Calculated properties

[PET-OMAD-S+D3(BJ) (machine-learned potential)] GaInS2 (space group R3m, rhombohedral), nanosheet, 2L: cleavage energy = 0.5 J m-2
[PET-MAD-S 1.6+D3(BJ) (machine-learned potential)] PtS2 (space group P-3m1), sheet, 4 layers: cleavage energy = 0.5 J m-2
[PBE+D3(BJ)] GaInSeTe (space group R3m, rhombohedral), nanosheet, 3L: cleavage energy = 0.3 J m-2
[PBE+D3] AlGaTe2 (space group P3m1, trigonal), nanosheet, 2L: cleavage energy = 0.3 J m-2
[PBE+D3(BJ)] Sn3Ti2S10 (space group C2/m, monoclinic), nanosheet, 1L: cleavage energy = 0.4 J m-2
[r2SCAN+D3(BJ)] α-argentic fluoride (space group Pbca, orthorhombic), nanosheet, 2L: cleavage energy = 0.7 J m-2
[MACE-MPA-0+D3(BJ) (machine-learned potential)] BiAsN2F2 (space group C2/c, monoclinic), nanosheet, 2L: cleavage energy = 0.4 J m-2
[CHGNet 0.3.0+D3(BJ) (machine-learned potential)] MoWO4 (space group Cm, monoclinic), nanosheet, 2L: cleavage energy = 0.5 J m-2
[PBE+D3(BJ)] dibismuth tritelluride (Bi2Te3) (space group R-3m, rhombohedral), nanosheet, 3L: cleavage energy = 0.5 J m-2
[PBE+D3(BJ)] β-gallium monosulfide (space group P6_3/mmc, hexagonal), nanosheet, 2L: cleavage energy = 0.3 J m-2
[MACE-MPA-0+D3(BJ) (machine-learned potential)] Nb2LiNaBr12 (space group Pc, monoclinic), nanosheet, 2L: cleavage energy = 0.3 J m-2
[rev-vdW-DF2] Sn3GeSe4 (space group Cm, monoclinic), nanosheet, 2L: cleavage energy = 0.5 J m-2
[PBE+D3(BJ)] PtSnS3Se (space group Pm, monoclinic), nanosheet, 2L: cleavage energy = 0.5 J m-2
[r2SCAN+D4] beryllium dichloride (BeCl2) (space group P-3m1, trigonal), nanosheet, 2L: cleavage energy = 0.2 J m-2
[LDA] Ga2TeSe (space group R3m, rhombohedral), nanosheet, 3L: cleavage energy = 0.2 J m-2
[rev-vdW-DF2] WMoS2Se2 (space group Pm), sheet, 1 layer: cleavage energy = 0.4 J m-2
[PBE+D3(BJ)] MoYSe3 (space group P3m1, trigonal), nanosheet, 2L: cleavage energy = 0.5 J m-2
[PBE+D3(BJ)] WTaS4 (space group Cm, monoclinic), nanosheet, 2L: cleavage energy = 0.6 J m-2
[r2SCAN+D3(BJ)] MoWS3Se (space group Cm, monoclinic), nanosheet, 2L: cleavage energy = 0.5 J m-2
[PBE+D3(BJ)] Sn4TeS3Se4 (space group P3m1, trigonal), nanosheet, 1L: cleavage energy = 0.4 J m-2
[PBE+D3(BJ)] α-tin(II) oxide, nanosheet, 1L: cleavage energy = 0.6 J m-2
[PBE+D3(BJ)] Bi2SSe2 (space group R-3m, rhombohedral), nanosheet, 2L: cleavage energy = 0.4 J m-2
[PBE+D3(BJ)] GaYSe3 (space group P3m1, trigonal), nanosheet, 1L: cleavage energy = 0.4 J m-2
[r2SCAN+D3(BJ)-ATM+SOC] tantalum(IV) selenide (TaSe2) (space group P6_3/mmc, hexagonal), nanosheet, 3L (remark: doubtful: it includes the strain energy of another functional's geometry): cleavage energy = 0.3 J m-2
[rev-vdW-DF2] SnGeSe2 (space group Pmc2_1, orthorhombic), nanosheet, 1L: cleavage energy = 0.5 J m-2
[vdW-DF-cx] SnVS4 (space group P2/m, monoclinic), nanosheet, 1L: cleavage energy = 0.5 J m-2
[PET-MAD-S 1.6+D3(BJ) (machine-learned potential)] MoSSe (space group Pm), sheet, 2 layers: cleavage energy = 0.4 J m-2
[PET-MAD-S 1.6+D3(BJ) (machine-learned potential)] 4H-SnS2 (space group P63mc), sheet, 2 layers: cleavage energy = 0.3 J m-2
[PBE+D3(BJ)] Bi3SbSe3Te3 (space group Cm, monoclinic), nanosheet, 1L: cleavage energy = 0.4 J m-2
[PET-OMat-S+D3(BJ) (machine-learned potential)] Sn4VS10 (space group C2/m, monoclinic), nanosheet, 2L: cleavage energy = 0.4 J m-2
[PET-MAD-S 1.6+D3(BJ) (machine-learned potential)] MoWS4 (space group C2/m), sheet, 1 layer: cleavage energy = 0.5 J m-2
[PET-OMat-S+D3(BJ) (machine-learned potential)] InGaSSe (space group R3m), sheet, 1 layer: cleavage energy = 0.3 J m-2